First-principles data

[r2SCAN meta-GGA] am-InGaZnO4, O atom (bonded to 2 Ga and 1 Zn; 2.51 Å from the defect) at an O vacancy holding one H (charge -1; as H on metal; the missing O was bonded to 2 Ga and 2 Zn; nearest metals Zn at 2.0 Å, Ga at 2.0 Å, Zn at 2.0 Å, Ga at 2.4 Å and Zn at 3.3 Å) (remark: not checked against measurements; a learned potential made the glass; metals trap two of the electrons, and in HSE06 such forms are almost never as stable as charge +1; without the cell's charged background, about 0.2 eV higher per unit of positive charge; with the core hole its sign may differ): O 1s XPS binding energy shift (initial-state approximation) referenced to the mean of all O sites in the defect-free film = -0.38 eV, defect-induced initial-state shift in the O 1s binding energy of the same atom = -0.29 eV
[r2SCAN meta-GGA] a-InGaO (In:Ga = 1:1), O atom (bonded to 2 In and 1 Ga; 2.81 Å from the defect) at interstitial H (charge -1; as H on metal; nearest metals Ga at 1.6 Å, In at 1.8 Å, Ga at 3.3 Å, In at 3.3 Å and In at 3.5 Å) (remark: not checked against measurements; a learned potential made the glass; usually not the lowest form at this charge; includes a lasting rearrangement of the glass; without the cell's charged background, about 0.2 eV higher per unit of positive charge; with the core hole its sign may differ): O 1s XPS binding energy shift (initial-state approximation) referenced to the mean of all O sites in the defect-free film = -1.19 eV, defect-induced initial-state shift in the O 1s binding energy of the same atom = -0.38 eV
[r2SCAN meta-GGA] amorphous In-Zn oxide (In:Zn = 1:3), O atom (bonded to 4 Zn; 3.42 Å from the defect) at interstitial H (charge -1; as H on metal; nearest metals Zn at 1.6 Å, Zn at 1.9 Å, In at 2.7 Å, Zn at 2.9 Å and Zn at 2.9 Å) (remark: not checked against measurements; a learned potential made the glass; usually not the lowest form at this charge; includes a lasting rearrangement of the glass; without the cell's charged background, about 0.2 eV higher per unit of positive charge; with the core hole its sign may differ): O 1s XPS binding energy shift (initial-state approximation) referenced to the mean of all O sites in the defect-free film = 0.45 eV, defect-induced initial-state shift in the O 1s binding energy of the same atom = -0.04 eV
[r2SCAN meta-GGA] a-In–Ga–Zn–O with cation ratio In:Ga:Zn = 2:1:1, O atom (bonded to 2 In, 1 Ga and 1 Zn; 3.92 Å from the defect) at an O vacancy (charge +2; the missing O was bonded to 2 In and 1 Zn; nearest metals In at 2.5 Å, In at 2.5 Å, Zn at 2.6 Å, Ga at 2.7 Å and Ga at 3.4 Å) (remark: not checked against measurements; a learned potential made the glass; without the cell's charged background, about 0.2 eV higher per unit of positive charge; with the core hole its sign may differ): O 1s XPS binding energy shift (initial-state approximation) referenced to the mean of all O sites in the defect-free film = 0.21 eV, defect-induced initial-state shift in the O 1s binding energy of the same atom = 0.17 eV
[r2SCAN meta-GGA] a-In–Ga–Zn–O with cation ratio In:Ga:Zn = 1:3:2, O atom (bonded to 1 In and 2 Ga; 3.95 Å from the defect) at an O vacancy (charge 0; the missing O was bonded to 1 In, 1 Ga and 1 Zn; nearest metals Ga at 1.4 Å, Zn at 1.6 Å, In at 2.4 Å, Ga at 3.1 Å and In at 3.4 Å) (remark: not checked against measurements; a learned potential made the glass; with the core hole its sign may differ): O 1s XPS binding energy shift (initial-state approximation) referenced to the mean of all O sites in the defect-free film = -0.38 eV, defect-induced initial-state shift in the O 1s binding energy of the same atom = -0.05 eV
[r2SCAN meta-GGA] a-InGaO (In:Ga = 3:1), O atom (bonded to 1 In and 2 Ga; 2.91 Å from the defect) at an O vacancy holding one H (charge -1; as H on metal; the missing O was bonded to 4 In; nearest metals Ga at 1.6 Å, In at 2.2 Å, In at 2.3 Å, In at 2.6 Å and In at 3.7 Å) (remark: not checked against measurements; a learned potential made the glass; it may ionize in a larger cell; metals trap two of the electrons, and in HSE06 such forms are almost never as stable as charge +1; without the cell's charged background, about 0.2 eV higher per unit of positive charge; with the core hole its sign may differ): O 1s XPS binding energy shift (initial-state approximation) referenced to the mean of all O sites in the defect-free film = -0.33 eV, defect-induced initial-state shift in the O 1s binding energy of the same atom = -0.13 eV
[r2SCAN meta-GGA] a-In–Ga–Zn–O with cation ratio In:Ga:Zn = 5:1:6, O atom (bonded to 1 In and 3 Zn; 3.97 Å from the defect) at an O vacancy holding two H (charge +2; as one H on metal and a hydroxyl; the missing O was bonded to 2 In and 1 Ga; nearest metals Ga at 1.7 Å, In at 2.1 Å, Zn at 3.2 Å, In at 3.3 Å and Zn at 3.4 Å) (remark: not checked against measurements; a learned potential made the glass; without the cell's charged background, about 0.2 eV higher per unit of positive charge; with the core hole its sign may differ): O 1s XPS binding energy shift (initial-state approximation) referenced to the mean of all O sites in the defect-free film = -0.06 eV, defect-induced initial-state shift in the O 1s binding energy of the same atom = -0.05 eV
[r2SCAN meta-GGA] a-In–Ga–Zn–O with cation ratio In:Ga:Zn = 2:1:3, O atom (bonded to 1 In, 1 Ga and 2 Zn; 3.90 Å from the defect) at interstitial H (charge -1; as a hydroxyl; nearest metals In at 2.5 Å, Zn at 2.7 Å, In at 2.8 Å, In at 2.8 Å and In at 3.1 Å) (remark: not checked against measurements; a learned potential made the glass; it may ionize in a larger cell; metals trap two of the electrons, and in HSE06 such forms are almost never as stable as charge +1; includes a lasting rearrangement of the glass; without the cell's charged background, about 0.2 eV higher per unit of positive charge; with the core hole its sign may differ): O 1s XPS binding energy shift (initial-state approximation) referenced to the mean of all O sites in the defect-free film = 0.00 eV, defect-induced initial-state shift in the O 1s binding energy of the same atom = -0.21 eV
[r2SCAN meta-GGA] am-Ga2O3, O atom (bonded to 3 Ga; 2.69 Å from the defect) at interstitial H (charge -1; as a hydroxyl; nearest metals Ga at 2.4 Å, Ga at 2.7 Å, Ga at 2.8 Å, Ga at 2.9 Å and Ga at 3.1 Å) (remark: not checked against measurements; a learned potential made the glass; metals trap two of the electrons, and in HSE06 such forms are almost never as stable as charge +1; without the cell's charged background, about 0.2 eV higher per unit of positive charge; with the core hole its sign may differ): O 1s XPS binding energy shift (initial-state approximation) referenced to the mean of all O sites in the defect-free film = -0.19 eV, defect-induced initial-state shift in the O 1s binding energy of the same atom = 0.14 eV
[r2SCAN meta-GGA] amorphous In-Ga-Zn oxide (In:Ga:Zn = 2:2:1), O atom (bonded to 1 In, 1 Ga and 2 Zn; 3.49 Å from the defect) at interstitial H (charge +1; as a hydroxyl; nearest metals Zn at 2.3 Å, Zn at 2.5 Å, In at 2.7 Å, Ga at 2.9 Å and Ga at 3.0 Å) (remark: not checked against measurements; a learned potential made the glass; includes a lasting rearrangement of the glass; without the cell's charged background, about 0.2 eV higher per unit of positive charge; with the core hole its sign may differ): O 1s XPS binding energy shift (initial-state approximation) referenced to the mean of all O sites in the defect-free film = 0.27 eV, defect-induced initial-state shift in the O 1s binding energy of the same atom = 0.17 eV
[r2SCAN meta-GGA] a-In–Ga–Zn–O with cation ratio In:Ga:Zn = 3:1:2, O atom (bonded to 2 In and 1 Ga; 3.34 Å from the defect) at an O vacancy holding one H (charge -1; as H on metal; the missing O was bonded to 2 In and 2 Zn; nearest metals In at 1.3 Å, In at 1.7 Å, In at 2.8 Å, Zn at 3.8 Å and Ga at 3.8 Å) (remark: not checked against measurements; a learned potential made the glass; metals trap two of the electrons, and in HSE06 such forms are almost never as stable as charge +1; without the cell's charged background, about 0.2 eV higher per unit of positive charge; with the core hole its sign may differ): O 1s XPS binding energy shift (initial-state approximation) referenced to the mean of all O sites in the defect-free film = -0.43 eV, defect-induced initial-state shift in the O 1s binding energy of the same atom = -0.24 eV
[r2SCAN meta-GGA] a-In–Ga–Zn–O with cation ratio In:Ga:Zn = 4:1:1, O atom (bonded to 3 In and 1 Ga; 2.46 Å from the defect) at an O vacancy holding one H (charge -1; as H on metal; the missing O was bonded to 4 In; nearest metals Ga at 1.7 Å, In at 1.7 Å, In at 1.8 Å, In at 3.2 Å and Zn at 3.6 Å) (remark: not checked against measurements; a learned potential made the glass; it may ionize in a larger cell; metals trap two of the electrons, and in HSE06 such forms are almost never as stable as charge +1; without the cell's charged background, about 0.2 eV higher per unit of positive charge; with the core hole its sign may differ): O 1s XPS binding energy shift (initial-state approximation) referenced to the mean of all O sites in the defect-free film = 0.07 eV, defect-induced initial-state shift in the O 1s binding energy of the same atom = -0.26 eV
[r2SCAN meta-GGA] am-In2O3, O atom (bonded to 3 In; 3.96 Å from the defect) at interstitial H (charge -1; as a hydroxyl; nearest metals In at 2.6 Å, In at 2.7 Å, In at 3.0 Å, In at 3.1 Å and In at 3.2 Å) (remark: not checked against measurements; a learned potential made the glass; it may ionize in a larger cell; metals trap two of the electrons, and in HSE06 such forms are almost never as stable as charge +1; includes a lasting rearrangement of the glass; without the cell's charged background, about 0.2 eV higher per unit of positive charge; with the core hole its sign may differ): O 1s XPS binding energy shift (initial-state approximation) referenced to the mean of all O sites in the defect-free film = -0.50 eV, defect-induced initial-state shift in the O 1s binding energy of the same atom = -0.12 eV
[r2SCAN meta-GGA] a-GaZnO (Ga:Zn = 1:1), O atom (neighbours Ga at 1.89 Å (which has 4 O), Ga at 1.94 Å (4 O), Zn at 2.05 Å (5 O), Ga at 2.26 Å (5 O); 3.7 Å from the defect) at an O vacancy holding one H (charge +1; as H on metal; the missing O was bonded to 2 Ga and 2 Zn; nearest metals Zn at 1.6 Å, Zn at 1.9 Å, Ga at 3.1 Å, Zn at 3.1 Å and Ga at 3.2 Å) (remark: not checked against measurements; a learned potential made the glass; includes a lasting rearrangement of the glass; without the cell's charged background, about 0.2 eV higher per unit of positive charge; with the core hole its sign may differ): O 1s XPS binding energy shift (initial-state approximation) referenced to the mean of all O sites in the defect-free film = 0.47 eV, defect-induced initial-state shift in the O 1s binding energy of the same atom = 0.39 eV
[r2SCAN meta-GGA] amorphous In-Ga oxide (In:Ga = 1:5), O atom (bonded to 3 Ga; 2.81 Å from the defect) at interstitial H (charge -1; as H on metal; nearest metals Ga at 1.5 Å, Ga at 2.5 Å, In at 2.5 Å, Ga at 3.0 Å and Ga at 3.2 Å) (remark: not checked against measurements; a learned potential made the glass; usually not the lowest form at this charge; includes a lasting rearrangement of the glass; without the cell's charged background, about 0.2 eV higher per unit of positive charge; with the core hole its sign may differ): O 1s XPS binding energy shift (initial-state approximation) referenced to the mean of all O sites in the defect-free film = -0.03 eV, defect-induced initial-state shift in the O 1s binding energy of the same atom = 0.00 eV
[r2SCAN meta-GGA] a-GaZnO (Ga:Zn = 1:2), O atom (bonded to 1 Ga and 3 Zn; 3.21 Å from the defect) at interstitial H (charge +1; as a hydroxyl; nearest metals Zn at 2.3 Å, Ga at 2.4 Å, Ga at 2.8 Å, Zn at 3.0 Å and Zn at 3.1 Å) (remark: not checked against measurements; a learned potential made the glass; includes a lasting rearrangement of the glass; without the cell's charged background, about 0.2 eV higher per unit of positive charge; with the core hole its sign may differ): O 1s XPS binding energy shift (initial-state approximation) referenced to the mean of all O sites in the defect-free film = -0.36 eV, defect-induced initial-state shift in the O 1s binding energy of the same atom = 0.08 eV
[r2SCAN meta-GGA] a-In–Ga–Zn–O with cation ratio In:Ga:Zn = 1:1:2, O atom (bonded to 4 Zn; 3.31 Å from the defect) at an O vacancy (charge 0; the missing O was bonded to 1 Ga and 2 Zn; nearest metals Ga at 1.5 Å, Zn at 1.6 Å, Zn at 1.7 Å, Zn at 3.2 Å and Ga at 3.3 Å) (remark: not checked against measurements; a learned potential made the glass; with the core hole its sign may differ): O 1s XPS binding energy shift (initial-state approximation) referenced to the mean of all O sites in the defect-free film = 0.08 eV, defect-induced initial-state shift in the O 1s binding energy of the same atom = -0.07 eV
[r2SCAN meta-GGA] a-In–Ga–Zn–O with cation ratio In:Ga:Zn = 1:3:6, O atom (bonded to 1 In and 3 Zn; 3.84 Å from the defect) at interstitial H (charge +1; as a hydroxyl; nearest metals Ga at 2.4 Å, In at 2.6 Å, In at 2.6 Å, Zn at 2.7 Å and Zn at 2.9 Å) (remark: not checked against measurements; a learned potential made the glass; without the cell's charged background, about 0.2 eV higher per unit of positive charge; with the core hole its sign may differ): O 1s XPS binding energy shift (initial-state approximation) referenced to the mean of all O sites in the defect-free film = 0.31 eV, defect-induced initial-state shift in the O 1s binding energy of the same atom = 0.17 eV
[r2SCAN meta-GGA] a-In–Ga–Zn–O with cation ratio In:Ga:Zn = 10:1:1, O atom (bonded to 3 In and 1 Zn; 3.27 Å from the defect) at an O vacancy holding one H (charge +1; as H on metal; the missing O was bonded to 4 In; nearest metals In at 2.2 Å, In at 2.2 Å, In at 2.3 Å, In at 2.3 Å and In at 3.4 Å) (remark: not checked against measurements; a learned potential made the glass; without the cell's charged background, about 0.2 eV higher per unit of positive charge; with the core hole its sign may differ): O 1s XPS binding energy shift (initial-state approximation) referenced to the mean of all O sites in the defect-free film = 0.13 eV, defect-induced initial-state shift in the O 1s binding energy of the same atom = 0.02 eV
[r2SCAN meta-GGA] a-InZnO (In:Zn = 1:5), O atom (bonded to 4 Zn; to 1 In and 3 Zn without the defect; 3.79 Å from the defect) at an O vacancy (charge 0; the missing O was bonded to 3 In and 2 Zn; nearest metals In at 1.5 Å, Zn at 2.2 Å, Zn at 2.3 Å, In at 2.6 Å and In at 2.6 Å) (remark: not checked against measurements; a learned potential made the glass; with the core hole its sign may differ): O 1s XPS binding energy shift (initial-state approximation) referenced to the mean of all O sites in the defect-free film = -0.04 eV, defect-induced initial-state shift in the O 1s binding energy of the same atom = 0.19 eV
[r2SCAN meta-GGA] a-In–Ga–Zn–O with cation ratio In:Ga:Zn = 4:2:3, O atom (bonded to 3 In and 1 Ga; 3.94 Å from the defect) (the lower in shift of 2 such) at an O vacancy holding two H (charge +2; as one H on metal and a hydroxyl; the missing O was bonded to 4 In; nearest metals In at 2.1 Å, In at 2.3 Å, In at 2.6 Å, In at 2.6 Å and In at 3.3 Å) (remark: not checked against measurements; a learned potential made the glass; without the cell's charged background, about 0.2 eV higher per unit of positive charge; with the core hole its sign may differ): O 1s XPS binding energy shift (initial-state approximation) referenced to the mean of all O sites in the defect-free film = 0.38 eV, defect-induced initial-state shift in the O 1s binding energy of the same atom = 0.15 eV
[r2SCAN meta-GGA] a-GaZnO (Ga:Zn = 5:1), O atom (bonded to 3 Ga; to 2 Ga and 1 Zn without the defect; 2.08 Å from the defect) at an O vacancy (charge +2; the missing O was bonded to 2 Ga and 1 Zn; nearest metals Ga at 2.0 Å, Zn at 2.4 Å, Ga at 2.9 Å, Ga at 3.0 Å and Ga at 3.1 Å) (remark: not checked against measurements; a learned potential made the glass; includes a lasting rearrangement of the glass; without the cell's charged background, about 0.2 eV higher per unit of positive charge; with the core hole its sign may differ): O 1s XPS binding energy shift (initial-state approximation) referenced to the mean of all O sites in the defect-free film = 0.55 eV, defect-induced initial-state shift in the O 1s binding energy of the same atom = 0.41 eV
[r2SCAN meta-GGA] a-In–Ga–Zn–O with cation ratio In:Ga:Zn = 5:1:3, O atom (bonded to 3 In and 1 Ga; 3.43 Å from the defect) at an O vacancy (charge 0; the missing O was bonded to 2 In, 1 Ga and 1 Zn; nearest metals Ga at 1.7 Å, Zn at 1.7 Å, In at 2.5 Å, In at 3.0 Å and Ga at 3.5 Å) (remark: not checked against measurements; a learned potential made the glass; with the core hole its sign may differ): O 1s XPS binding energy shift (initial-state approximation) referenced to the mean of all O sites in the defect-free film = 0.05 eV, defect-induced initial-state shift in the O 1s binding energy of the same atom = -0.36 eV
[r2SCAN meta-GGA] a-In–Ga–Zn–O with cation ratio In:Ga:Zn = 1:1:4, O atom (bonded to 1 In, 1 Ga and 2 Zn; 3.20 Å from the defect) at an O vacancy holding one H (charge +1; as H on metal; the missing O was bonded to 1 In, 1 Ga and 1 Zn; nearest metals In at 1.8 Å, Zn at 2.5 Å, Ga at 2.6 Å, In at 3.2 Å and Zn at 3.4 Å) (remark: not checked against measurements; a learned potential made the glass; without the cell's charged background, about 0.2 eV higher per unit of positive charge; with the core hole its sign may differ): O 1s XPS binding energy shift (initial-state approximation) referenced to the mean of all O sites in the defect-free film = 0.13 eV, defect-induced initial-state shift in the O 1s binding energy of the same atom = 0.15 eV